[r2SCAN+rVV10] bare W(110), reaction Hf(NEtMe)4 → Hf(NEtMe)3* + NEtMe* (Hf(NEtMe)4 = tetrakis(ethylmethylamido)hafnium) at a full inhibitor layer of (dimethylamino)trimethylsilane (bound by SiMe3(NMe2) → SiC5H14N* + ½ H2; 2.0 per nm²), 1.48 nm² cell (remark: the inhibitors move aside, over an unknown barrier): reacting Hf-N distance at the transition state = 2.93 Å, reacting N-W distance at the transition state = 2.27 Å
[r2SCAN+rVV10] Cu(111) (clean surface), reaction Hf(NMe2)4 → Hf(NMe2)3* + NMe2* (Hf(NMe2)4 = tetrakis(dimethylamido)hafnium) at a full inhibitor layer of 1,3-dimethylimidazol-2-ylidene (bound by IMe → C5H7N2* + ½ H2; 3.4 per nm²), less one molecule per cell,, supercell area of 1.48 nm² (remark: the inhibitors move aside, over an unknown barrier): reacting Hf-N distance at the transition state = 2.77 Å, reacting N-Cu distance at the transition state = 2.12 Å
[r2SCAN+rVV10] Ru(0001) (clean surface), reaction Hf(NMe2)4 → Hf(NMe2)3* + NMe2* (Hf(NMe2)4 = tetrakis(dimethylamido)hafnium) at a full inhibitor layer of benzenethiol (bound by PhSH → C6H5* + S* + ½ H2; 1.9 per nm²), supercell area of 1.57 nm² (remark: an unconfirmed saddle; the inhibitors move aside, over an unknown barrier): reacting Hf-N distance at the transition state = 2.92 Å, reacting Hf-Ru distance at the transition state = 3.43 Å, reacting N-Ru distance at the transition state = 2.43 Å
[r2SCAN+rVV10] amorphous SiO2 with 4.1 OH/nm², reaction [C2H2N3]* + Hf(NMe2)4 → NMe2* + [C2H2N3]Hf(NMe2)3 (Hf(NMe2)4 = tetrakis(dimethylamido)hafnium) at a full inhibitor layer of 1,2,4-triazole (bound by triazole + OH* → C2H2N3* + H2O; 3.4 per nm²), less one molecule per cell,, supercell area of 1.45 nm² (remark: one patch of a glass that a learned potential made; the slab has a lower form): reacting Hf-N distance at the transition state (shorter of two) = 2.77 Å, reacting Hf-N distance at the transition state (longer of two) = 3.09 Å, reacting N-Si distance at the transition state (shorter of two) = 1.80 Å, reacting N-Si distance at the transition state (longer of two) = 2.67 Å
[r2SCAN+rVV10] a-Si3N4 with 4.3 NH2/nm² and 4.3 NH/nm², reaction N-H* + HfCl4 → N-HfCl3* + HCl at a full inhibitor layer of butyltrihydroxysilane (bound by Si(nBu)(OH)3 + NH2* → SiC4H11O3* + NH3; 3.4 per nm²), supercell area of 1.16 nm² (remark: an unconfirmed saddle; one patch of a glass that a learned potential made; the slab has a lower form): reacting Hf-N distance at the transition state = 2.30 Å, reacting N-H distance at the transition state (shorter of two) = 1.63 Å, reacting N-H distance at the transition state (longer of two) = 5.30 Å, reacting Hf-Cl distance at the transition state = 3.90 Å, reacting H-Cl distance at the transition state = 1.42 Å
[r2SCAN+rVV10] bare C54-TiSi2(001), reaction Hf(NMe2)4 → Hf(NMe2)3* + NMe2* (Hf(NMe2)4 = tetrakis(dimethylamido)hafnium) at a full inhibitor layer of (dimethylamino)trimethylsilane (bound by SiMe3(NMe2) → SiC3H9* + C2H6N*; 1.3 per nm²), less one molecule per cell,, 1.57 nm² cell (remark: the slab has a lower form): reacting Hf-N distance at the transition state = 3.15 Å, reacting Hf-Si distance at the transition state = 2.57 Å, reacting N-Si distance at the transition state = 3.45 Å
[r2SCAN+rVV10] amorphous InGaZnO4 with 6.9 OH/nm², reaction [C6H6N]* + Hf(NMe2)4 → NMe2* + [C6H6N]Hf(NMe2)3 (Hf(NMe2)4 = tetrakis(dimethylamido)hafnium) at a full inhibitor layer of aniline (bound by aniline + OH* → C6H6N* + H2O; 4.3 per nm²), less one molecule per cell,, supercell area of 1.16 nm² (remark: may be too low, as electrons probably enter the slab's coarsely sampled conduction band; one patch of a glass that a learned potential made; the slab has a lower form): reacting Hf-N distance at the transition state (shorter of two) = 2.42 Å, reacting Hf-N distance at the transition state (longer of two) = 2.60 Å, reacting N-Zn distance at the transition state (shorter of two) = 2.05 Å, reacting N-Zn distance at the transition state (longer of two) = 4.29 Å